First-principles data

Task: estimate the rev-vdW-DF2 result for CH2CO on Rh(111).
Answer: nearest-neighbour C_ads–Rh_surf distance 2.04 Å, nearest-neighbour O_ads–Rh_surf distance 2.08 Å, C–H bond length in the adsorbate 1.10 Å, carbon–carbon bond length in the adsorbate 1.44 Å and C–O bond length in the adsorbate 1.29 Å